Calculations on the (100) surface of Pd2Au3In8 in Cmmm (9.2 Å film) with PET-OMat-S (machine-learned potential) yield a specific surface energy of 0.43 J m-2.

Calculations on a neutral missing Si atom (site 9 of 13) in GeSi$_{13}$ in R3m (42 atoms per supercell) with DFT (LDA) (remark: doubtful: a label or description may not fit the structure that was computed) yield a total magnetization of the cell of 0.008 μ_B and a highest spin magnetic moment among all atomic sites of 0.001 μ_B.

With DFT-HSE06, we obtain for a neutral missing Ba atom in Ba$_2$Zr$_3$O$_8$ (barium zirconium oxide) in C2/m (26 atoms per supercell) a theoretical widest gap in the density of states around E$_F$ of 3.218 eV, a theoretical energy separation between the highest filled and lowest empty states of 2.129 eV, a total magnetization of the cell of 2 μ_B and a highest spin magnetic moment among all atomic sites of 0.712 μ_B.

Calculations on PdLa$_4$PSe$_2$ in P2/m with HISS yield a theoretical band gap of 0.00 eV.

With DFT-r2SCAN, we obtain for Pb4O2SBr2 in C2/m a theoretical minimum direct energy gap of 2.157 eV.

Calculations on Hf$_3$S (hafnium sulfide) in I-4 with DFT-r2SCAN yield a formation energy from the elements of -0.76 eV per atom.

With PBEsol+DMFT, we obtain for a neutral missing As atom (4-fold site) in LaCoAs$_2$ (lanthanum cobalt arsenide) in I4/mmm (32 atoms per supercell) a maximum PM-phase persistent d-shell moment of 0.797 μ_B and a largest instantaneous d-shell moment m$_{inst}$ of 1.605 μ_B.

Calculations on a substitutional P impurity at the S site (next to 2 Ac, 3 Na and 1 Y) in Na$_2$AcYS$_4$ (sodium actinium yttrium sulfide) in P2/m (1/16 substitution) with DFT-HSE06 (remark: doubtful: differences from other cells or methods may come from unequal k-meshes, smearings or other settings) yield a highest spin magnetic moment among all atomic sites of 0.325 μ_B.